First-principles data

r2SCAN+rVV10 run on clean InP(111)A-(2×2) surface, neutral C atom on P's site, A = 1.80 nm² per surface cell (remark: a carrier lies partly on the slab's underside; its electronic state is in doubt) finished: mean length of the C atom's bonds to the host (in the second atomic layer (a fourfold site)) = 2.22 Å
r2SCAN+rVV10 run on clean (110) surface of GaP, neutral C atom on P's site, A = 1.25 nm² per surface cell finished: average carbon–host bond length in the first atomic layer of the surface = 1.97 Å, average bond length between C in the second atomic layer and its host neighbors = 2.01 Å, bond length averaged over all bonds from a third-atomic-layer C atom to the host lattice = 2.03 Å, average bond length between C and its host neighbors in the fourth atomic layer = 2.02 Å, mean C-host bond distance (C in the 6th atomic layer) = 2.02 Å